Simulation summary

Ga2Y4O(100) [I4/mmm, #139] (6.7 Å thick) was studied in LDA, where its density of electronic states g(E) within roughly 0.2 eV on either side of the Fermi level equals 1.031 states/eV per atom. Within vdW-DF2, a neutral In vacancy (site 2 of 4) in In4Al2P5As [Cm] (48-atom cell) (remark: doubtful: the moment doesn't fit the electron count, so bands are partly filled on this k-mesh) is found to have a net μ_spin per cell of 2.859 μB and a largest on-site spin moment of 0.289 μB. A neutral Rh vacancy defect (site 2 of 3) in BiRh4Sr2Sb3 [C222, #21] (30-atom simulation cell) was studied in r²SCAN, where its density of electronic states g(E) within roughly 0.4 eV on either side of the Fermi level equals 0.625 states/eV per atom. Within PET-OMat-S (machine-learned potential), PdCoLaP2(110) [P4/nmm, #129] (4.1 Å thick) is found to have a surface energy of 1.0 J m⁻². ZnY6Se5(010) [C2/m, #12] (12.1 Å thick) was studied in r²SCAN, where its work function equals 2.6 eV. VSc3O6 [R3, #146] was studied in HSE06, where its largest on-site spin moment equals 1.841 μB. A sheet of Bi2O2BrI [P4mm] (1 layer) was studied in PBEsol+D3(BJ) (remark: doubtful), where its IP equals 6.4 eV. Within HSE06, GaNiPtSc(10-10) [P63mc, #186] (7.2 Å thick) (remark: doubtful: it includes the strain energy of another functional's geometry) is found to have a surface energy of 2.0 J m⁻². In experiments on SiC (R3m), the band gap is 3.0 eV (15R, indirect). 15R-SiC was studied in HSE12s, where its calculated widest band gap in the vicinity of the Fermi level equals 2.869 eV and its calculated E_LUMO − E_HOMO equals 2.869 eV. The (0001) surface of Ir2Pt [P-3m1] (13.4 Å film) was studied in rev-vdW-DF2, where its work function equals 5.9 eV. Fe2CaSi2(101) [I4/mmm, #139] (7.2 Å thick) was studied in PBEsol, where its total magnetic moment per atom equals 0.5 μB per atom. A neutral La vacancy (next to 3 Pd) in La8PtPd5 [I-4] (28-atom cell, from the pure elements) was studied in MACE-MPA-0 (machine-learned potential), where its formation energy E_f equals 1.6 eV.